crystal	symmetry	case	theory	remark	result
Ge	-	interstitial Au atom, BTE-RTA, T = 300 K, q = +1, n_def = 1e20 cm⁻³, carrier-phonon scattering not included	PBEsol (partly with r2SCAN force constants) + T-matrix and Boltzmann transport	the same calculation in r2SCAN missed its lab check on dopants that give free carriers; the host's gap nearly or wholly closes in this functional; rough, as an atom is too loosely held to be harmonic; sensitive to a small gap between the defect's levels	phonon frequency f_50 at 50% of the accumulated κ_ph 0.86 THz; phonon MFP at 50% thermal conductivity accumulation 440 nm
Ni2Si	Pnma	interstitial C, most stable site, C next to 2 Si and 4 Ni, C taken from diamond	r2SCAN	not checked against measurements	solution energy E_sol excluding zero-point energy 2.80 eV